Simulation summary

We ran r²SCAN+SOC on a neutral aluminum vacancy (VAl) in LaIrAl [Pnma] (24-atom cell) and found that its density of states within about 0.4 eV of the Fermi energy is 0.588 states/eV per atom.
When a neutral oxygen vacancy (Vac_{O}) (next to 3 V) in SrV2O5 [P21/m] (32-atom cell) is calculated with r2SCAN meta-GGA, the net spin magnetisation per cell is 0.000 μ_B and the largest local magnetic moment (spin contribution) is 0.789 μ_B.
When a neutral germanium vacancy (VGe) (site 3 of 3) in Pd2Ni12Ge7 [P-6] (42-atom cell) is calculated with r2SCAN meta-GGA, the density of states within about 0.4 eV of the Fermi energy is 0.557 states/eV per atom.
When Y2ScHf3Ir6 [Immm] is calculated with HSE12s, the volume per atom is 17.9 Å3/atom.
When titanium-site cobalt (CoTi) in MgScTiS4 [Imma] (1 in 4) is calculated with r2SCAN meta-GGA, the substitutional energy is 3.02 eV.
When CoPt3Cu5 [Fmm2] is calculated with MACE-MPA-0 (machine-learned potential), the volume per atom is 13.3 Å3/atom.
When Bi substituting for Sn in AgCuZnSnTe4 [I-4] (1 in 4) is calculated with HSE06 hybrid DFT, the calculated electronic gap between occupied and empty levels is 0.000 eV.
When SrCaHfBiO6 [Cm] is calculated with optPBE-vdW (remark: doubtful: it includes the strain energy of another functional's geometry), the ΔE_mix vs. C2/m Ca2HfBiO6 and C2/m Sr2HfBiO6 is 3.807 meV per atom.
When Sn2GeSi (10-10) [P-3m1] (14.6 Å film, hydrogen-capped) is calculated with r2SCAN meta-GGA, the density of states within about 0.2 eV of the Fermi energy is 0.039 states/eV per atom and the surface formation energy with respect to the bulk and H2 molecules is 0.035 J/m².
We ran r2SCAN meta-GGA on the (100) surface of FePd2Ni6 [C2/m] (10.2 Å film) and found that its avg. NN distance rNN is 2.447 angstrom, its separation of the film's two opposite outermost atomic planes is 9.607 angstrom and its shortest nearest-neighbor distance is 2.394 angstrom.
We ran vdW-DF-cx on Ba3Be3AsP2H3 [R3] (remark: doubtful: it includes the strain energy of another functional's geometry) and found that its enthalpy of formation is -0.76 eV/atom.
We ran MACE-MPA-0 (machine-learned potential) on a nanosheet of Ge2SSe [P21/c] (1 layer) (remark: doubtful: it includes the strain energy of another functional's geometry) and found that its enthalpy of formation is -0.22 eV/atom.
When Cd3Se2Te [Fdd2] is calculated with LAK (remark: doubtful: it includes the strain energy of another functional's geometry), the enthalpy of formation is -0.74 eV/atom.
We ran HSE06 hybrid DFT on Cd4ZnSe2S3 [P1] and found that its theoretical density is 4.991 g/cm^3, its avg. NN distance rNN is 2.481 angstrom, its a-axis length is 5.898 angstrom, its lattice constant b is 7.199 angstrom, its lattice parameter c is 7.221 angstrom and its average distance between S and its 4 nearest neighbours is 2.510 angstrom.
When the (100) surface of perovskite SrHfS3 [Pnma] (10.6 Å film) is calculated with HSE06 hybrid DFT, the calculated bandgap is 2.53 eV.
We ran r²SCAN+rVV10 on gallium-site zinc (ZnGa) in BaIrGa2 [P63/mmc] (1 in 16) and found that its substitutional energy is 0.58 eV.
When a neutral gallium vacancy (VGa) in CoGa4Al [I4/mcm] (24-atom cell, from the pure elements) is calculated with DFT (PBEsol), the formation energy is 0.84 eV.
We ran DFT (PBEsol) on tin-site indium (InSn) in Cu10Sn3 [P63/m] (1 in 6) (remark: doubtful) and found that its substitutional energy is -0.10 eV.
When Sb substituting for Te (site 1 of 5) in Cd4Zn2STe5 [Cm] (1 in 15) is calculated with DFT (PBEsol), the substitutional energy is 1.58 eV.
We ran rev-vdW-DF2 on a nanosheet of InGa3Se3S [Pm] (1 layer) and found that its electron effective mass m* is 0.18 m_0.
When the (110) surface of MnNi2Al3 [P4/mmm] (7.9 Å film) is calculated with DFT (PBEsol), the γ_surf is 1.94 J/m².
We ran r²SCAN+rVV10 on Co2Ag2CuRu [C2/m] and found that its density of states within about 0.4 eV of the Fermi energy is 0.600 states/eV per atom, its degree of spin polarisation around EF is -45.61 % and its largest local magnetic moment (spin contribution) is 2.090 μ_B.
When AuSn5P4 [I4/mmm] is calculated with HSEsol, the density of states within about 0.2 eV of the Fermi energy is 0.344 states/eV per atom.
We ran HSE06 hybrid DFT on Cd2BiSbAs2O10 [P1] (remark: doubtful: it includes the strain energy of another functional's geometry) and found that its ΔE_mix vs. P-1 CdBiAsO5 and P-1 CdSbAsO5 is -2.115 meV per atom.
When Sn2PtS4Se2 [Cm] is calculated with RPA@r²SCAN, the enthalpy of formation is -0.51 eV/atom.
When a thin (110)-oriented layer of HfZrCSi (about 12 Å thick (on the ordered crystal's own axes), with Ti for the outermost Si) is calculated with DFT (PBEsol), the net magnetic moment μ is 0.15 Bohr magnetons per atom.
We ran r²SCAN+SOC on boron-site carbon (C_{B}) in V5BGe3 [P63/mcm] (1 in 4) and found that its substitutional energy is 0.37 eV.
We ran vdW-DF3-opt1 on the (100) surface of Ta4Mo3 [C2/m] (5.1 Å film) and found that its density of states within about 0.2 eV of the Fermi energy is 1.122 states/eV per atom.
We ran r²SCAN+rVV10 on silicon-site phosphorus (PSi) (site 3 of 5) in SiGe [Pmm2] (1 in 16) and found that its substitutional energy is 0.57 eV.
When Ni2AuAgSn4 [C2/m] is calculated with DFT (PBEsol), the elastic-constant Debye temperature TD is 252.5 K.
We ran HSE06 hybrid DFT on a neutral scandium vacancy (VSc) (site 2 of 2) in La3ScO6 [R-3] (40-atom cell, from the pure elements) (remark: doubtful: it includes the strain energy of another functional's geometry) and found that its formation energy is 16.02 eV.
When magnesium selenite (100) [Pnma] (8.8 Å film) is calculated with TASK, the electron affinity χ is 2.35 eV.